When a trivalent silicon defect bonded to three carbon atoms near the interface of SiO2 on the polar faces of 4H-SiC (0.8 Å into the 4H-SiC from interface 1, the Si face, (0001), of 4H-SiC against SiO2, total charge 0, reaction: Si-H → bare Si + H in a nearby bond) is calculated with HSE06 (remark: one path at one site in one model; the bonds that change differ from those named; an end point may not be fully relaxed; a lower spin state wasn't relaxed; this method missed its lab check), the energy of the transition state relative to the neutral passivated site alone is 4.09 eV.